At the DFT (r2SCAN) level, Ti-substituted InGaZnO4 (R3m, 25% of the Zn sublattice, 3.1×10²¹ cm⁻³) (layered Ga/Zn ordering, periodically repeated neutral impurities of Cs symmetry, r2SCAN lattice of the pure host crystal, spin-orbit coupling not included) (remark: not checked against measurements; another form is close in energy, and other methods may prefer it; the valence band edge is ill-defined) shows a centroid of the third-lowest spin-majority Ti d resonance in the CB relative to E_VBM of 5.18 eV, a bottom of the third-lowest majority-spin Ti d level in the conduction band (above the valence band edge) of 4.70 eV, a top of the third-lowest majority-spin Ti d level in the conduction band (above the valence band edge) of 6.32 eV, a third-lowest majority-spin Ti-d level occupancy in the conduction band of 0.0 % and a share on Ti of the third-lowest majority-spin Ti d level in the conduction band of 60 %.